Calculations on Nb₃Mn₂Si₃ [Cmcm, #63] with r²SCAN yield a ΔHf of -0.56 eV per atom.

Calculations on LiAgGa₂O₄ [Pc, #7] with r²SCAN yield a bulk modulus B0 of 93 GPa.

Calculations on Cd2Zn4(NH2)3F9 [Pmn21] with HSE06 yield a ΔHf of -1.52 eV per atom.

With r2SCAN+rVV10, we obtain for La9C48O8 [P-3m1] a bulk modulus B0 of 150 GPa.

With HSE06, we obtain for RbKPdTeO₅ [P1̄, #2] a theoretical lowest direct bandgap of 3.63 eV.

With r²SCAN, we obtain for Rh₂TiIn [P4/mmm, #123] (remark: the magnetic order is undecided) a maximum atomic magnetic moment μ_max of 0.33 Bohr magnetons, a magnetisation μ0M of 0.00 T, a modulus of the electron spin polarization P(EF) of 0.00 % and an energy of the lowest non-ferromagnetic order relative to the ferromagnetic state of -3 meV per magnetic atom.

Calculations on Zn₆PtO₈ [C2/m, #12] with HSE06 yield a cell volume per atom of 12.0 A^3/atom.

With PBEsol, we obtain for CaIrSi [Pnma, #62] a ΔHf of -0.80 eV per atom.

Calculations on SrMg₃₀B₄₂ [P6̄2m, #189] with r²SCAN yield a net magnetic moment μ of 0.00 Bohr magnetons per atom.

With HSEsol, we obtain for CaCdBe(SO4)F4 [I-4m2] a ΔHf of -2.64 eV per atom.

With PBEsol, we obtain for PtSi₁₅O₃₂ [C2/m, #12] a modulus of rigidity (G) of 195 GPa and an elastic modulus of 478 GPa.

With HSE06, we obtain for Tl₆WO₁₂ [R3̄, #148] a theoretical VBM–CBM gap of 1.36 eV.